Calculated properties

r²SCAN run on PtAl2 in Fm-3m, fluorite-type structure, in hydrostatic tension finished: bond distance r_Pt–Al (bond with the largest elongation, mean linear strain 0%) = 2.554 Å, bond distance r_Pt–Al (bond with the largest elongation, mean linear strain 0.8%) = 2.575 Å, bond distance r_Pt–Al (bond with the largest elongation, mean linear strain 2%) = 2.605 Å, bond distance r_Pt–Al (bond with the largest elongation, mean linear strain 4%) = 2.657 Å, bond distance r_Pt–Al (bond with the largest elongation, mean linear strain 6%) = 2.708 Å, bond distance r_Pt–Al (bond with the largest elongation, mean linear strain 8%) = 2.759 Å